[r2SCAN] Li2HCl [R-3m, rhombohedral], (10-10) surface plane, film thickness 4.8 Å: CBM depth below vacuum = 1.76 eV
[PBEsol] alpha-quartz germanium dioxide, (0001) surface plane, film thickness 7.6 Å: ionization energy = 8.24 eV
[LDA] hcp rhodium, (0001) surface plane, film thickness 6.5 Å: DOS within ~0.2 eV of EF = 2.004 states/eV per atom
[r2SCAN] ZrSSe [P3m1], sheet, 5 layers (remark: doubtful): CBM depth below vacuum = 5.15 eV